DFT results

Task: estimate the SCAN result for Pb3HfSn2O9 (No. 65) (with the lattice vectors of Pb3HfTi2O9) (remark: doubtful).
Answer: hole mass (harmonic mean over directions) 0.546 m_e